First-principles data

Task: estimate the DFT-PBEsol result for a single Pd adatom at an A step (with a square microfacet) of Ag(111).
Answer: step attachment energy at the ascending step edge, relative to the terrace (negative if bound to the step) -0.866 eV